DFT results

With r²SCAN+rVV10, we obtain for a substitutional Al impurity at the Pb site (AlPb) in CdI4Pb [R-3m, No. 166] (sublattice concentration 1/4) (remark: doubtful) a net spin moment of the cell of 1 μB and a largest spin moment on one atom of 0.408 μB.
With GGA-PBEsol, we obtain for Zn2ScInAl2O8 [C2/m] a bulk modulus of 171 GPa.
With GGA-PBE, we obtain for Ru2O3 [C2/c] a density of states within about 0.4 eV of the Fermi level of 0.492 states/eV per atom, a shear modulus (Hill average) of 99.58 GPa and a Young's modulus (Hill average) of 263.5 GPa.
Calculations on a nanosheet of InSe [R3m, No. 160] (1-layer slab) with optB88-vdW yield a cleavage energy of 0.32 J/m².